Computed values

Within PET-OMat corrected by r2SCAN, by classical dynamics at 300 K, Sc6IrO12 (R-3) is found to have a linear thermal expansion at 300 K in dynamics under a potential corrected by DFT of 9.7 10⁻⁶/K.
GdGaO3 (Pnma) was studied in PET-OMat corrected by r2SCAN, by classical dynamics at 300 K, where its linear thermal expansion at 300 K in dynamics under a potential corrected by DFT equals 10.3 10⁻⁶/K.
Within PET-OMat corrected by r2SCAN, by classical dynamics at 300 K, 6H-TcBaO$_3$ (P6$_3$/mmc) is found to have a linear thermal expansion at 300 K in dynamics under a potential corrected by DFT of 10.8 10⁻⁶/K.
Within PET-OMat corrected by r2SCAN, by classical dynamics at 300 K, SnVO4 (Cmmm) is found to have a linear thermal expansion at 300 K in dynamics under a potential corrected by DFT of 7.2 10⁻⁶/K.
Within PET-MAD corrected by r2SCAN, by classical dynamics at 300 K, Ba2Ta2O7 (Cmcm) (temperature: 1600) is found to have a linear thermal expansion at 300 K in dynamics under a potential corrected by DFT of 11.8 10⁻⁶/K.